Within r2SCAN, Fe3CoPt4 in Pmma is found to have a PDOS(EF) of iron 3d orbitals per eV per atom of Fe of 0.80, a PDOS(EF) of cobalt 3d orbitals per eV per atom of Co of 0.63 and a PDOS(EF) of platinum 5d orbitals per eV per atom of Pt of 0.25. AgAuSn2 in R3m was studied in r2SCAN, where its PDOS(EF) of silver 4d orbitals per eV per atom of Ag equals 0.051, its PDOS(EF) of gold 5d orbitals per eV per atom of Au equals 0.094, its PDOS(EF) of tin 5s orbitals per eV per atom of Sn equals 0.087 and its PDOS(EF) of tin 5p orbitals per eV per atom of Sn equals 0.46. La7Zn3N2 in Cmmm was studied in r2SCAN, where its PDOS(EF) of lanthanum 5d orbitals per eV per atom of La equals 0.83, its PDOS(EF) of lanthanum 4f orbitals per eV per atom of La equals 0.080, its PDOS(EF) of zinc 3d orbitals per eV per atom of Zn equals 0.011 and its PDOS(EF) of nitrogen 2p orbitals per eV per atom of N equals 0.041. MgAgZnAl2 in I4mm was studied in r2SCAN, where its PDOS(EF) of silver 4d orbitals per eV per atom of Ag equals 0.063, its PDOS(EF) of zinc 3d orbitals per eV per atom of Zn equals 0.015 and its PDOS(EF) of aluminum 3p orbitals per eV per atom of Al equals 0.54. VPd3Au2 in C2/m was studied in r2SCAN, where its PDOS(EF) of vanadium 3d orbitals per eV per atom of V equals 1.25, its PDOS(EF) of palladium 4d orbitals per eV per atom of Pd equals 0.36 and its PDOS(EF) of gold 5d orbitals per eV per atom of Au equals 0.11. Ba3Sr3AgIn2 in P-62m was studied in r2SCAN, where its PDOS(EF) of barium 5d orbitals per eV per atom of Ba equals 0.91, its PDOS(EF) of strontium 4d orbitals per eV per atom of Sr equals 0.47, its PDOS(EF) of silver 4d orbitals per eV per atom of Ag equals 0.017, its PDOS(EF) of indium 5s orbitals per eV per atom of In equals 0.028 and its PDOS(EF) of indium 5p orbitals per eV per atom of In equals 0.89. LaPdCuGa2 in I-4m2 was studied in r2SCAN, where its PDOS(EF) of lanthanum 5d orbitals per eV per atom of La equals 1.49, its PDOS(EF) of lanthanum 4f orbitals per eV per atom of La equals 0.093, its PDOS(EF) of palladium 4d orbitals per eV per atom of Pd equals 0.41, its PDOS(EF) of copper 3d orbitals per eV per atom of Cu equals 0.20, its PDOS(EF) of gallium 4s orbitals per eV per atom of Ga equals 0.069 and its PDOS(EF) of gallium 4p orbitals per eV per atom of Ga equals 0.86. MnNi2ZnN in P4/mmm was studied in r2SCAN, where its PDOS(EF) of manganese 3d orbitals per eV per atom of Mn equals 0.49, its PDOS(EF) of nickel 3d orbitals per eV per atom of Ni equals 0.59, its PDOS(EF) of zinc 3d orbitals per eV per atom of Zn equals 0.008 and its PDOS(EF) of nitrogen 2p orbitals per eV per atom of N equals 0.18. GdRhZn in Pnma was studied in r2SCAN, where its PDOS(EF) of gadolinium 5d orbitals per eV per atom of Gd equals 0.58, its PDOS(EF) of gadolinium 4f orbitals per eV per atom of Gd equals 0.037, its PDOS(EF) of rhodium 4d orbitals per eV per atom of Rh equals 0.28 and its PDOS(EF) of zinc 3d orbitals per eV per atom of Zn equals 0.008. Within r2SCAN, Ta2Ir2In in P4/mbm is found to have a PDOS(EF) of tantalum 5d orbitals per eV per atom of Ta of 0.66, a PDOS(EF) of iridium 5d orbitals per eV per atom of Ir of 0.27, a PDOS(EF) of indium 5s orbitals per eV per atom of In of 0.054 and a PDOS(EF) of indium 5p orbitals per eV per atom of In of 0.20. La4Rh2Ir in Fdd2 was studied in r2SCAN, where its PDOS(EF) of lanthanum 5d orbitals per eV per atom of La equals 0.61, its PDOS(EF) of lanthanum 4f orbitals per eV per atom of La equals 0.064, its PDOS(EF) of rhodium 4d orbitals per eV per atom of Rh equals 0.20 and its PDOS(EF) of iridium 5d orbitals per eV per atom of Ir equals 0.18. Ni3Cu2Si2 in R-3m was studied in r2SCAN, where its PDOS(EF) of nickel 3d orbitals per eV per atom of Ni equals 0.36, its PDOS(EF) of copper 3d orbitals per eV per atom of Cu equals 0.13 and its PDOS(EF) of silicon 3p orbitals per eV per atom of Si equals 0.32. La3BiAs in Pnma was studied in r2SCAN+rVV10, where its PDOS(EF) of lanthanum 5d orbitals per eV per atom of La equals 0.68, its PDOS(EF) of lanthanum 4f orbitals per eV per atom of La equals 0.069, its PDOS(EF) of bismuth 6s orbitals per eV per atom of Bi equals 0.005, its PDOS(EF) of bismuth 6p orbitals per eV per atom of Bi equals 0.056, its PDOS(EF) of arsenic 4s orbitals per eV per atom of As equals 0.009 and its PDOS(EF) of arsenic 4p orbitals per eV per atom of As equals 0.059. Within r2SCAN, Fe2CoSi in P4mm is found to have a PDOS(EF) of iron 3d orbitals per eV per atom of Fe of 0.26, a PDOS(EF) of cobalt 3d orbitals per eV per atom of Co of 0.24 and a PDOS(EF) of silicon 3p orbitals per eV per atom of Si of 0.087. Sr4ScIn5 in P4/mmm was studied in r2SCAN, where its PDOS(EF) of strontium 4d orbitals per eV per atom of Sr equals 0.36, its PDOS(EF) of scandium 3d orbitals per eV per atom of Sc equals 1.00, its PDOS(EF) of indium 5s orbitals per eV per atom of In equals 0.048 and its PDOS(EF) of indium 5p orbitals per eV per atom of In equals 0.47. Within r2SCAN+rVV10, Sc5In2Bi2 in Cmce is found to have a PDOS(EF) of scandium 3d orbitals per eV per atom of Sc of 0.85, a PDOS(EF) of indium 5s orbitals per eV per atom of In of 0.009, a PDOS(EF) of indium 5p orbitals per eV per atom of In of 0.13, a PDOS(EF) of bismuth 6s orbitals per eV per atom of Bi of 0.003 and a PDOS(EF) of bismuth 6p orbitals per eV per atom of Bi of 0.025. NbRhGe in Pnma was studied in r2SCAN, where its PDOS(EF) of niobium 4d orbitals per eV per atom of Nb equals 0.30, its PDOS(EF) of rhodium 4d orbitals per eV per atom of Rh equals 0.23, its PDOS(EF) of germanium 4s orbitals per eV per atom of Ge equals 0.003 and its PDOS(EF) of germanium 4p orbitals per eV per atom of Ge equals 0.043. V6WMn2 in C2/m was studied in r2SCAN, where its PDOS(EF) of vanadium 3d orbitals per eV per atom of V equals 0.78, its PDOS(EF) of tungsten 5d orbitals per eV per atom of W equals 0.36 and its PDOS(EF) of manganese 3d orbitals per eV per atom of Mn equals 0.33. Pd3Ag4Au2 in C2/m was studied in r2SCAN, where its PDOS(EF) of palladium 4d orbitals per eV per atom of Pd equals 0.27, its PDOS(EF) of silver 4d orbitals per eV per atom of Ag equals 0.038 and its PDOS(EF) of gold 5d orbitals per eV per atom of Au equals 0.073. CuAu3Al2 in Imma was studied in r2SCAN, where its PDOS(EF) of copper 3d orbitals per eV per atom of Cu equals 0.074, its PDOS(EF) of gold 5d orbitals per eV per atom of Au equals 0.065 and its PDOS(EF) of aluminum 3p orbitals per eV per atom of Al equals 0.25. Within r2SCAN, BaNi2Zn in R-3m is found to have a PDOS(EF) of barium 5d orbitals per eV per atom of Ba of 0.47, a PDOS(EF) of nickel 3d orbitals per eV per atom of Ni of 0.69 and a PDOS(EF) of zinc 3d orbitals per eV per atom of Zn of 0.018. Within r2SCAN, Nb2Ru3Ir3 in Pmmm is found to have a PDOS(EF) of niobium 4d orbitals per eV per atom of Nb of 0.38, a PDOS(EF) of ruthenium 4d orbitals per eV per atom of Ru of 1.05 and a PDOS(EF) of iridium 5d orbitals per eV per atom of Ir of 0.60. Within r2SCAN, MgNb4Se8 in C2/m is found to have a PDOS(EF) of niobium 4d orbitals per eV per atom of Nb of 0.095 and a PDOS(EF) of selenium 4p orbitals per eV per atom of Se of 0.015. CrRhP in Pnma was studied in r2SCAN, where its PDOS(EF) of chromium 3d orbitals per eV per atom of Cr equals 0.17, its PDOS(EF) of rhodium 4d orbitals per eV per atom of Rh equals 0.14 and its PDOS(EF) of phosphorus 3p orbitals per eV per atom of P equals 0.064.